Calculated properties

tungsten(III) fluoride (WF₃) (space group C2/m, No. 12) by r2SCAN+U+rVV10 -> volumetric mass density 7.41 g cm⁻³, E_hull (compound itself excluded from the hull) 111 meV atom⁻¹
La2PCl3 (space group Pn-3m) by r2SCAN+rVV10 -> net spin moment 0.00 μB per atom
LiCr₂F₆ (space group P-31c, No. 163) by PBE -> net spin moment 0.78 μB per atom
Mg₃Ni₇B₂ (space group R-3m, No. 166) by r²SCAN -> formation enthalpy -0.30 eV atom⁻¹
K2SrTe2 (space group P-3m1) by HSE06 -> calculated minimum direct band gap 2.97 eV
Ba₂PdTiO₅ (space group Pmm2, No. 25) by HSE06 -> calculated minimum direct band gap 2.01 eV
Li₃AsSe₃ (space group R3c, No. 161) by r²SCAN -> net spin moment 0.00 μB per atom
ferric niobate (FeNbO₄) (space group C2/m, No. 12) by r2SCAN+U -> volumetric mass density 5.28 g cm⁻³
MgZrN2 (space group R-3m) by diffusion Monte Carlo on cohesion (with LDA's fixed nodes, against r2SCAN) -> ΔE_coh (DMC − DFT) 0.05 eV atom⁻¹
Cs₃Cu₂O₄ (space group Cmcm, No. 63) by r2SCAN+rVV10 -> net spin moment 0.00 μB per atom
CaAg₃Fe₄O₁₂ (space group Im-3, No. 204) by r²SCAN -> volumetric mass density 6.33 g cm⁻³, atomization energy per atom 4.42 eV atom⁻¹, DOS at the Fermi level 0.229 per eV per atom
CdMnO₂ (space group P3m1, No. 156) by r2SCAN+U -> average volume per atom 14.8 Å³/atom